DFT results

Within r2SCAN on HSE06 geometries, an As substitutional on Si neighboring a Ti substitutional on Si in 4H-silicon carbide (4H polytype, charge 0, spin 1/2, on the hexagonal site of Si and the quasi-cubic site of Si, about Cs symmetry, nucleus: Si with 4 C at 1.83 to 1.90 Å, 3.11 Å from the atom with the most spin, mean of 2 alike) (remark: rough, as it's sensitive to the k-mesh; the isotropic part lacks core polarization) is found to have an isotropic ²⁹Si hyperfine parameter A_iso of -24.8 MHz and an anisotropic ²⁹Si hyperfine constant b (A∥ = a + 2b) of -1.20 MHz.